Computed values

Crystal	Space group	System	Theory	Result
hafnium molybdenum titanium nitride (HfMoTiN₃)	P3m1, No. 156	-	PBE	average DOS within approximately ±0.2 eV of the Fermi level 0.510 states/eV per atom
Ba1 Hf1 Nb1 O6 Sr1	F4̄3m, No. 216	-	WC	average DOS within approximately ±0.2 eV of the Fermi level 0.216 states/eV per atom
Al1 As3 In1 Sb1	Imm2, No. 44	fixed InGaAlAs₃ cell	PBEsol	average DOS within approximately ±0.2 eV of the Fermi level 0.376 states/eV per atom
intermetallic CdSmPd	P6̄2m, No. 189	-	PBEsol	average DOS within approximately ±0.2 eV of the Fermi level 3.697 states/eV per atom; near-E_F spin polarization 88.70 %; largest atomic spin magnetic moment 5.460 μ_B